DFT results

Within DFT (PBE), 2H-carborundum in #186 (remark: doubtful: it includes the strain energy of another functional's geometry) is found to have a ΔHf of -0.23 eV atom⁻¹. Measurements on SiC (phase not stated) find a formation enthalpy of -0.338 eV/atom (298 K).

A sheet of HfZrN2Cl2 in R3m (2 layers) was studied in DFT (PBEsol) (remark: doubtful), where its electron affinity (EA) equals 4.83 eV.